Simulation summary

VW₂Si₆ (space group No. 21) was studied in r²SCAN, where its closest Si–Si contact distance equals 2.48 angstrom, its minimum V–Si interatomic distance equals 2.50 angstrom and its minimum W–Si interatomic distance equals 2.54 angstrom.
Within r2SCAN+U, BaAgPuO₅ (space group No. 15) is found to have a theoretical band-gap energy of 1.27 eV.
gallium(III) telluride (space group No. 9) was studied in r2SCAN+rVV10, where its conduction-band effective mass 33° off the bc-plane normal equals 0.18 mₑ, its effective electron mass at 33° to the c direction equals 0.35 mₑ and its electron effective mass along [010] equals 0.61 mₑ. Experiment gives Ga2Te3 (α, cubic, F-43m) an electron mass of 0.39 m_e.
Within r²SCAN, CaZrPd2 (space group P4/mmm) (remark: metallic, and in good metals electrons carry most of the heat) is found to have an electronic thermal conductivity κe at 300 K estimated using the Wiedemann-Franz law of 42 W/m·K, a Pugh's ratio B/G of 2.53, a compressional wave velocity of 4.28 km/s, a transverse speed of sound of 2.18 km/s, a Debye sound velocity vD of 2.44 km/s, a TD of 265 K and an amorphous limit of the lattice thermal conductivity of 0.64 W/m·K.
LiMgAlH₆ (space group No. 102) was studied in r2SCAN + spin-orbit coupling, where its Eg (r2SCAN+SOC) equals 4.27 eV.
C₄H₆MnO₅ (space group No. 33) was studied in r2SCAN+U+rVV10, where its electron effective mass along [100] equals 2.7 mₑ, its effective electron mass in the c direction equals 2.8 mₑ and its electron effective mass along [010] equals 3.7 mₑ.
C₁₅H₁₂N₄OS (space group No. 2) was studied in r2SCAN+rVV10, where its mh* along a equals 2.5 mₑ and its effective hole mass along a direction tilted 14° from the normal to the a–b plane equals 32 mₑ.
Within r2SCAN+rVV10, TlRhCl₆ (space group No. 5) is found to have an occupied Cl 3p band centre relative to the VBM of -2.55 eV.
ZnNiF₅ (space group No. 15) was studied in r2SCAN+U, where its minimum Ni–F interatomic distance equals 1.80 angstrom and its minimum Zn–F interatomic distance equals 1.95 angstrom.
Within r²SCAN, Cu(PF6)F (space group Imma) is found to have a formation energy relative to the convex hull of 18 meV/atom, a cohesive energy of the solid of 3.95 eV per atom and a ρ of 3.24 g/cm3.
Rb4Y3InO8 (space group R-3m) was studied in HSE, where its theoretical band gap in the presence of spin-orbit coupling equals 4.30 eV.
Within r²SCAN, Cu₃RuF₈ (space group No. 5) is found to have a cell volume per atom of 13.2 A^3/atom.
Within r2SCAN+U, BiMn₂O₂(AsO₄) (space group No. 62) is found to have a magnitude of the Mn spin magnetic moment with spin-orbit coupling of 4.16 μ_B.
Within r²SCAN, Ba₇Pd₂Ag₂ (space group No. 44) is found to have a 5p-projected electron count per Ba site in the occupied bands of 6.0, an occupied Ba 5p band center relative to the Fermi level of -14.48 eV, a 4d-projected electron count per Pd site in the occupied bands of 9.7, an occupied Pd 4d band center relative to the Fermi level of -2.67 eV, a 4d-projected electron count per Ag site in the occupied bands of 9.9 and an occupied Ag 4d band center relative to the Fermi level of -4.97 eV.
Zr₅ZnBi₃ (space group No. 193) was studied in r²SCAN, where its D(EF) equals 0.44 per eV per atom.
Within r2SCAN+U, Ni3B7O13I (space group F-43c) is found to have a maximum sphere-projected spin moment of 1.69 μ_B, an average spin splitting in the highest 1 eV of occupied states of 0.009 eV, an average spin splitting in the lowest 1 eV of unoccupied states of 0.00 eV and an energy of the most stable non-altermagnetic spin configuration with respect to the most stable altermagnetic one of 1.0 meV per magnetic atom.
Cu₃Al (space group No. 194) was studied in r²SCAN, where its magnitude of the Al quadrupole coupling constant equals 0.245 MHz and its frequency of the uppermost Al NQR line equals 0.074 MHz.
Within r²SCAN, Y2Sc (space group I4/mmm) is found to have a 4d-projected electron count per Y site in the occupied bands of 2.2, an occupied Y 4d band center relative to the Fermi level of -0.93 eV, a 3d-projected electron count per Sc site in the occupied bands of 1.7 and an occupied Sc 3d band center relative to the Fermi level of -0.81 eV.
AgS₂ (space group No. 9) was studied in r²SCAN, where its bulk modulus equals 31.5 GPa.
Sr₂Cu₂O₅ (space group No. 55) was studied in HSE06 + spin-orbit coupling, where its hole effective mass along the heaviest direction equals 1.9 mₑ, its hole density-of-states effective mass equals 1.8 mₑ and its VB effective density of states at 300 K equals 5.8e+19 cm^-3.
Ge₇Si₉ (space group No. 6) was studied in r²SCAN, where its n-type DOS effective mass equals 0.67 mₑ, its conduction-band effective DOS at 300 K equals 1.4e+19 cm^-3, its gap to the next-higher conduction band equals 0.06 eV, its hole effective mass mp* equals 0.27 mₑ, its hole density-of-states effective mass equals 0.57 mₑ and its VB effective density of states at 300 K equals 1.1e+19 cm^-3.
Within r²SCAN, Mg₉Cu₂Al₃Si₇ (space group No. 174) is found to have a compression modulus of 78 GPa.
VRuAs (space group No. 216) was studied in r²SCAN, where its single-crystal elastic constant C11 equals 265 GPa, its single-crystal elastic constant C12 equals 164 GPa and its single-crystal elastic constant C44 equals 72.0 GPa.
PbFeBrCl₄ (space group No. 2) was studied in r2SCAN+U+rVV10, where its enthalpy of formation equals -1.06 eV per atom.